Computed values

Calculations on ordered Ga$_{0.5}$Al$_{0.5}$Sb in I$\bar{4}$2d, no. 122 with optB86b-vdW yield a computed maximum gap around the Fermi energy of 0.680 eV and a computed electronic gap between occupied and empty levels of 0.680 eV.